First-principles data

According to PBEsol, a (010) slab of Nb₅V (C2/m) (6.8 Å film) has a surface energy of 2.3 J/m2.

At the r2SCAN level, a (100) slab of Pb₄SnTe₅ (Immm) (4.5 Å film) shows a surface energy of 0.2 J/m2.

At the HSE06 level, a (10-10) slab of SrPd₂Ga (P6₃/mmc) (7.5 Å film) shows a calculated band gap of 0.0 eV.

According to HSE06, a (100) slab of Cs₂NbCl₄I₂ (I4/mmm) (11.6 Å film) has a work function of 4.5 eV.

According to PBEsol, SrCa2Mg3O6 (C2/m) has an energy of formation of -2.8 eV/atom.

According to PBEsol, a substitutional Hf impurity at the Sc site (8-fold site) in Sc₄IrCoNi₂ (R-3m) (1 in 16) has a density of states within about 0.4 eV of the Fermi level of 0.641 states/eV per atom.

According to HSE06, Co₃Zn (P-6m2) has a calculated band gap of 0.0 eV.

At the PBEsol level, a substitutional Co impurity at the Pt site (site 1 of 3) in Sr₂Pt₄Zn₃Ga (C222) (1 in 12) shows a lattice constant a of 5.974 Å, a lattice constant b of 6.061 Å, a lattice constant c of 10.46 Å, a mean distance from the doped site to its 4 nearest neighbours of 2.438 Å and a change in volume per atom of -0.558 %.

At the AK13 level, SrBe₂P₂ (I4/mmm) shows a calculated widest gap near the Fermi level of 1.728 eV and a calculated gap between filled and empty levels of 1.728 eV.

At the HSE06 level, a substitutional Cl impurity at the Ge site in GeAs₂Te₄ (R-3m) (1 in 4) shows a calculated widest gap near the Fermi level of 0.385 eV and a calculated gap between filled and empty levels of 0.000 eV.

According to PBEsol, a substitutional Li impurity at the Cu site in Ba₂CuZnO₄ (P4/mmm) (1 in 4) has a density of states within about 0.4 eV of the Fermi level of 0.075 states/eV per atom.

At the r2SCAN+SOC level, a nanosheet of NiSe₂ shows an ionization energy of 5.0 eV.

At the HSEsol level, Nb substituting for Si in alpha-cristobalite SiO2 (P41212) (25% Nb) (remark: doubtful: the cells may differ in a second way, such as a distortion that only some of them made, so their differences needn't come from the stated change) shows a calculated widest gap near the Fermi level of 3.186 eV and a calculated gap between filled and empty levels of 2.315 eV. In the lab, undoped SiO2 (amorphous) shows a band gap of 8.9 eV (approximate).

At the r2SCAN+rVV10 level, Ca2MgS3 (P-3m1) shows a hole mass (harmonic mean over directions) of 0.550 m_e.

At the r2SCAN+D3(BJ)-ATM+SOC level, a substitutional Si impurity at the Ga site (11-fold site) in TiIrGa₅ (P4/mmm) (20% Si) shows a density of states within about 0.4 eV of the Fermi level of 0.434 states/eV per atom.

At the r2SCAN+D3(BJ) level, a neutral Nb vacancy in HfNbO4 (P-421m) (24-atom cell, from the pure elements) (remark: doubtful: it includes the strain energy of another functional's geometry) shows a defect formation energy of 4.5 eV.